First-principles data

Crystal & Symmetry & Functional & Theoretical band gap [eV] \\
\hline
WMoTe$_4$ & C2/m & HSE06@PBE & 1.1 \\